r2SCAN+rVV10 with HSE06 band edges predicts that H incorporated on the Te sublattice in sphalerite ZnTe (Δμi = 0 for all elements, relative to the elemental phases) (remark: not checked against measurements) has an energy of defect formation with the Fermi level at the gap centre of 3.23 eV and an energetically most favorable charge state, Fermi level halfway between VBM and CBM of 1 e.

HSE06 predicts that interstitial Ar in alpha-SnO (P4/nmm) (with the pure elements as reservoirs) (remark: an unsure finite-size correction; a lower state may be missing; not checked against measurements) has an energy of defect formation with the Fermi level at the gap centre of 4.94 eV, an energetically most favorable charge state, Fermi level halfway between VBM and CBM of 0.00 e and a ΔEf(q = 0) with the Fermi energy at the VBM of 4.94 eV.

HSE06 predicts that Li on Ca's site in CaF2 (Fm-3m) (with the pure elements as reservoirs) (remark: not checked against measurements) has an energy of defect formation with the Fermi level at the gap centre of 4.30 eV, an energetically most favorable charge state, Fermi level halfway between VBM and CBM of -1 e, a ΔEf(q = +1) with the Fermi energy at the VBM of 6.97 eV, a ΔEf(q = 0) with the Fermi energy at the VBM of 7.62 eV and a ΔEf(q = -1) with the Fermi energy at the VBM of 9.02 eV.

rev-vdW-DF2 with HSE06 band edges predicts that Si incorporated on the Ga sublattice in monoclinic ordered Ga0.125Al0.875N (Cm) (chemically ordered alloy, elemental reservoirs (Δμi = 0 for all species)) (remark: not checked against measurements) has an energy of defect formation with the Fermi level at the gap centre of -1.43 eV and an energetically most favorable charge state, Fermi level halfway between VBM and CBM of 1 e.

rev-vdW-DF2 with HSE06 band edges predicts that Ge on Sb's site in zinc-blende InSb (F-43m) (with the pure elements as reservoirs) (remark: an unsure finite-size correction; not checked against measurements) has an energy of defect formation with the Fermi level at the gap centre of 0.61 eV and an energetically most favorable charge state, Fermi level halfway between VBM and CBM of -1 e.

rev-vdW-DF2 with HSE06 band edges predicts that Hf on B's site in h-BN (P63/mmc) (with the pure elements as reservoirs) (remark: not converged with the cell's size; not checked against measurements) has an energy of defect formation with the Fermi level at the gap centre of 3.65 eV and an energetically most favorable charge state, Fermi level halfway between VBM and CBM of 1 e.

r2SCAN with HSE06 band edges gives Sb on C's site in B4C (Cm) (on the 2a site with 6 B neighbours at a mean 1.74 Å, with the pure elements as reservoirs) (remark: not converged with the cell's size; not checked against measurements) an energy of defect formation with the Fermi level at the gap centre of 6.43 eV and an energetically most favorable charge state, Fermi level halfway between VBM and CBM of 1 e.

rev-vdW-DF2 with HSE06 band edges gives interstitial As in zincblende InP (Δμi = 0 for all elements, relative to the elemental phases) (remark: a lower state may be missing; the guest may have taken a host atom's site; not checked against measurements) an energy of defect formation with the Fermi level at the gap centre of 2.85 eV and an energetically most favorable charge state, Fermi level halfway between VBM and CBM of 1 e.

rev-vdW-DF2 with HSE06 band edges gives Ir on W's site in 2H-WS2 (P63/mmc) (with the pure elements as reservoirs) (remark: not checked against measurements) an energy of defect formation with the Fermi level at the gap centre of 4.18 eV and an energetically most favorable charge state, Fermi level halfway between VBM and CBM of -1 e.

rev-vdW-DF2 with HSE06 band edges gives Er incorporated on the Sn sublattice in rutile SnO2 (Δμi = 0 for all elements, relative to the elemental phases) (remark: the guest's 4f shell is frozen; not checked against measurements) an energy of defect formation with the Fermi level at the gap centre of -2.39 eV and an energetically most favorable charge state, Fermi level halfway between VBM and CBM of -1 e.

rev-vdW-DF2 with HSE06 band edges gives interstitial Pd in diamond cubic Si (Fd-3m) (Δμi = 0 for all elements, relative to the elemental phases) (remark: a lower state may be missing; not checked against measurements) an energy of defect formation with the Fermi level at the gap centre of 0.79 eV and an energetically most favorable charge state, Fermi level halfway between VBM and CBM of 0.00 e.

r2SCAN+rVV10 with HSE06 band edges gives S incorporated on the Se sublattice in rhombohedral InSe (site 3a, first shell 3 × In at 2.65 Å on average, μi = μi(elemental)) (remark: not checked against measurements) an energy of defect formation with the Fermi level at the gap centre of -0.06 eV and an energetically most favorable charge state, Fermi level halfway between VBM and CBM of 0.00 e.

HSE06 predicts that Ge incorporated on the Ga sublattice in cubic GaSb (Δμi = 0 for all elements, relative to the elemental phases) (remark: an unsure finite-size correction; not checked against measurements) has an energy of defect formation with the Fermi level at the gap centre of 1.04 eV, an energetically most favorable charge state, Fermi level halfway between VBM and CBM of 1 e and a ΔEf(q = +1) with the Fermi energy at the VBM of 0.60 eV.

r2SCAN with HSE06 band edges predicts that interstitial H in cubic MgO (Fm-3m) (Δμi = 0 for all elements, relative to the elemental phases) (remark: not checked against measurements) has an energy of defect formation with the Fermi level at the gap centre of 1.90 eV and an energetically most favorable charge state, Fermi level halfway between VBM and CBM of 1 e.

r2SCAN with HSE06 band edges predicts that interstitial N in rhombohedral ZnInGaO4 (R3m) (Δμi = 0 for all elements, relative to the elemental phases) (remark: a lower state may be missing; not checked against measurements) has an energy of defect formation with the Fermi level at the gap centre of 3.61 eV and an energetically most favorable charge state, Fermi level halfway between VBM and CBM of 1 e.

rev-vdW-DF2 with HSE06 band edges predicts that Nb incorporated on the Zr sublattice in monoclinic ZrO2 (P21/c) (Δμi = 0 for all elements, relative to the elemental phases) (remark: not checked against measurements) has an energy of defect formation with the Fermi level at the gap centre of 1.97 eV and an energetically most favorable charge state, Fermi level halfway between VBM and CBM of 1 e.

HSE06 gives Ag incorporated on the Si sublattice in 4H-SiC (2b site, 4 C neighbours, mean distance 1.89 Å, μi = μi(elemental phase)) (remark: not checked against measurements) an energy of defect formation with the Fermi level at the gap centre of 7.11 eV, an energetically most favorable charge state, Fermi level halfway between VBM and CBM of -1 e, a ΔEf(q = +1) with the Fermi energy at the VBM of 6.88 eV, a ΔEf(q = 0) with the Fermi energy at the VBM of 7.21 eV, a ΔEf(q = -1) with the Fermi energy at the VBM of 8.67 eV and a ΔEf(q = -2) with the Fermi energy at the VBM of 10.74 eV.

HSE06 gives interstitial Al in wurtzite ZnO (Δμi = 0 for all elements, relative to the elemental phases) (remark: a lower state may be missing; not checked against measurements) an energy of defect formation with the Fermi level at the gap centre of -2.41 eV, an energetically most favorable charge state, Fermi level halfway between VBM and CBM of 3 e and a ΔEf(q = +3) with the Fermi energy at the VBM of -6.22 eV.

r2SCAN with HSE06 band edges gives Hf incorporated on the Ga sublattice in zincblende GaP (F-43m) (Δμi = 0 for all elements, relative to the elemental phases) (remark: not checked against measurements) an energy of defect formation with the Fermi level at the gap centre of 0.65 eV and an energetically most favorable charge state, Fermi level halfway between VBM and CBM of 1 e.

HSE06 predicts that Cu on Y's site in cubic Y2O3 (Ia-3) (on the 8a site with 6 O neighbours at a mean 2.28 Å, with the pure elements as reservoirs) (remark: a hybrid suits this metal reservoir poorly; not checked against measurements) has an energy of defect formation with the Fermi level at the gap centre of 8.76 eV, an energetically most favorable charge state, Fermi level halfway between VBM and CBM of -1 e, a ΔEf(q = +2) with the Fermi energy at the VBM of 9.06 eV, a ΔEf(q = +1) with the Fermi energy at the VBM of 9.52 eV, a ΔEf(q = 0) with the Fermi energy at the VBM of 10.03 eV and a ΔEf(q = -1) with the Fermi energy at the VBM of 11.58 eV.

rev-vdW-DF2 with HSE06 band edges predicts that interstitial Cu in orthorhombic GeSe (Δμi = 0 for all elements, relative to the elemental phases) (remark: a lower state may be missing; not checked against measurements) has an energy of defect formation with the Fermi level at the gap centre of 0.79 eV and an energetically most favorable charge state, Fermi level halfway between VBM and CBM of 1 e.

HSE06 predicts that Be incorporated on the Al sublattice in zincblende AlAs (F-43m) (Δμi = 0 for all elements, relative to the elemental phases) (remark: not checked against measurements) has an energy of defect formation with the Fermi level at the gap centre of 0.94 eV, an energetically most favorable charge state, Fermi level halfway between VBM and CBM of -1 e and a ΔEf(q = -1) with the Fermi energy at the VBM of 1.98 eV.

r2SCAN with HSE06 band edges gives B incorporated on the Ta sublattice in B-Ta2O5 (Δμi = 0 for all elements, relative to the elemental phases) (remark: not checked against measurements) an energy of defect formation with the Fermi level at the gap centre of 5.30 eV and an energetically most favorable charge state, Fermi level halfway between VBM and CBM of -2 e.

r2SCAN with HSE06 band edges predicts that Er incorporated on the Hf sublattice in triclinic ordered Hf0.5Zr0.5O2 (P-1) (chemically ordered alloy, elemental reservoirs (Δμi = 0 for all species)) (remark: the guest's 4f shell is frozen; not checked against measurements) has an energy of defect formation with the Fermi level at the gap centre of 1.04 eV and an energetically most favorable charge state, Fermi level halfway between VBM and CBM of -1 e.